Simulation summary

Formula & Symmetry & Functional & Result \\
\hline
GeSi2N4 & P-3m1 & r²SCAN+rVV10 & mass density 4.41 g/cm^3; decomposition energy (negative if stable) 106 meV per atom; cohesive energy 5.56 eV atom⁻¹ \\
Nb$_{4}$VTe$_{4}$ & P2/m & r2SCAN meta-GGA & mass density 7.27 g/cm^3; decomposition energy (negative if stable) 38 meV per atom; cohesive energy 4.85 eV atom⁻¹; electronic DOS g(E$_{F}$) 0.11 per eV per atom \\